First-principles data

Ag2As2Si(110) (I-42d, #122), 9.6 Å slab | sX-LDA | electron affinity: 4.15 eV
AgO8ScTe2(100) (Cmmm, #65), 10.1 Å slab | HLE16 | calculated band gap: 0.00 eV
Hf4Sc3Zr4 (P-1, #2) | rev-vdW-DF2 | density of states within about 0.4 eV of the Fermi level: 1.414 states/eV per atom
Ba3Cs2Cu2S10Sb2 (P-1, #2), Br substituting for S (site 1 of 5), 1 out of 20 | DFT (PBEsol) | net spin moment of the cell: 1 μB | largest spin moment on one atom: 0.180 μB
CuNiTe(110) (F-43m, #216), 10.2 Å slab | hybrid DFT (HSE06) | calculated band gap: 0.00 eV
B2GaP3(100) (Imm2, #44), 6.7 Å slab | HISS | calculated smallest direct gap: 1.767 eV
Mn3Si (Pmmn), (001) surface, 8.5 Å film | DFT (PBEsol) (remark: doubtful) | work function: 4.72 eV
AgAl2CuTe4 (I-4, #82) | DFT (LDA) | calculated widest gap near the Fermi level: 0.991 eV | calculated gap between filled and empty levels: 0.991 eV
Ga2O6SnZn (P-3m1, #164), neutral antisite Sn on the Ga sublattice, 40-atom supercell | DFT (LDA) | calculated gap between filled and empty levels: 0.000 eV
Mg4AuZn3 (R-3m), (10-10) surface, 6.6 Å film | HSE03 | density of states within about 0.2 eV of the Fermi level: 0.362 states/eV per atom
Hf5MoN6 (P-62m, #189) | r2SCAN+SOC | calculated band gap: 0.00 eV
Ca2Pt3RhSi4 (C222, #21), As substituting for Si (site 3 of 3), 1 out of 12 | PET-OMat-S (machine-learned potential) | substitution energy: 0.47 eV
Cu2GeInLa (P4/nmm, #129) | PET-OMAD-S (machine-learned potential) | volume: 19.0 Å³ per atom
CaIn2Ga2 (I4/mmm), neutral Ca interstitial, 25-atom cell, from the pure elements | PET-MAD-S 1.6 (machine-learned potential) | formation energy: 1.38 eV
Al3CoCuNi (P4mm, #99) | SOGGA | magnetic moment: 0.06 μB per atom
C4K3N4O2Re (P-1, #2), B substituting for C (site 1 of 2), 1 out of 8 | hybrid DFT (HSE06) | calculated widest gap near the Fermi level: 2.243 eV | calculated gap between filled and empty levels: 1.534 eV | net spin moment of the cell: 1 μB | largest spin moment on one atom: 0.329 μB
Ga4IrLa2Rh3 (C222, #21), Y substituting for La, 1 out of 6 | hybrid DFT (HSE06) | density of states within about 0.4 eV of the Fermi level: 0.404 states/eV per atom
AsBiIn4PSb (Pm, #6) | DFT (LDA) (remark: doubtful: it includes the strain energy of another functional's geometry) | formation energy: -0.06 eV per atom
As2LaPd2Sr (Imm2, #44) | DFT (r2SCAN) | volume: 23.0 Å³ per atom
Nb16CuRh15 (I4/mmm) | DFT (PBEsol) | density of states within about 0.4 eV of the Fermi level: 0.846 states/eV per atom
Al2As2BP (P3m1, #156), Zn substituting for Al (next to 3 As and 1 P), 1 out of 8 | DFT (r2SCAN) (remark: doubtful) | substitution energy: 1.01 eV
CdPb3Sn3Te7 (P1, #1), neutral Sn vacancy (site 2 of 3), vs. pure elements, 28 atoms/cell | hybrid DFT (HSE06) (remark: doubtful: it includes the strain energy of another functional's geometry) | formation energy: 1.32 eV
Fe2Al3 (I4/mmm) | WC | magnetic moment: 0.03 μB per atom
In4Ni3(110) (C2/m, #12), 11.6 Å slab | DFT (PBEsol) | work function: 4.19 eV